{"formula": "RuRh2", "sg": "P-3m1", "case": "(11-20) surface, 4.0 Å film", "xc": "PBEsol", "WF [eV]": 4.54}
{"formula": "(100) tetragonal Ti2TaNbN4 surface", "sg": "I4/mmm, no. 139", "case": "4.3 Å slab", "xc": "PBEsol", "WF [eV]": 3.05}
{"formula": "Ca3Mg2Al7", "case": "(100) thin film, ca. 14 Å thick, in the ordered crystal's own setting", "xc": "HSE06", "remark": "doubtful: a label or description may not fit the structure that was computed", "WF [eV]": 3.39}
{"formula": "(10-10) hexagonal PdNi5 surface", "sg": "P-62m, no. 189", "case": "15.1 Å slab", "xc": "LDA", "WF [eV]": 4.47}
{"formula": "(110) orthorhombic Ti3Sn surface", "sg": "Cmcm, no. 63", "case": "15.0 Å slab", "xc": "PBEsol", "remark": "doubtful: this method may have relaxed the cell to another structure than the given one", "WF [eV]": 4.39}
{"formula": "TiNiAl6", "sg": "C2/m", "case": "(010) surface, 9.8 Å film", "xc": "rVV10", "WF [eV]": 4.34}
{"formula": "ScAuZnAl", "case": "(110) film, about 9 Å thick, with Li for the outermost Zn", "xc": "WC", "WF [eV]": 2.83}
{"formula": "La2Ni3Si2", "case": "(001) thin film, ca. 12 Å thick, in the ordered crystal's own setting", "xc": "EV93", "WF [eV]": 3.18}
{"formula": "(110) tetragonal PtAuAgZn surface", "sg": "P4mm, no. 99", "case": "8.1 Å slab", "xc": "r2SCAN+SOC", "WF [eV]": 4.73}
{"formula": "(100) tetragonal MgPtIn surface", "sg": "I4mm, no. 107", "case": "15.6 Å slab", "xc": "HSE06", "WF [eV]": 3.88}
{"formula": "(101) tetragonal Zr2Ni2Sb surface", "sg": "P4/mbm, no. 127", "case": "9.6 Å slab", "xc": "HSEsol", "WF [eV]": 3.49}
{"formula": "Mg2Pd4Sn3", "case": "(001) thin film, ~9 Å thick ({0001} of the parent hexagonal lattice), outermost Sn replaced by Ga", "xc": "r²SCAN", "WF [eV]": 4.69}